Simulation summary

According to HSE06 on r2SCAN geometries, an In atom (bonded to 6 O; to 5 O without the defect; 3.25 Å from the defect) at interstitial H (charge -1; as a hydroxyl; nearest metals Ga at 2.6 Å, Ga at 2.7 Å, Zn at 2.8 Å, In at 2.9 Å and In at 3.0 Å) in reduced-density amorphous InGaZnO4 (ρ = 5.53 g cm⁻³) (remark: such values missed their lab check, which had only other elements; a learned potential made the glass; metals trap two of the electrons, and in HSE06 such forms are almost never as stable as charge +1; includes a lasting rearrangement of the glass) has a quadrupole coupling C_Q of ¹¹⁵In of 181 MHz.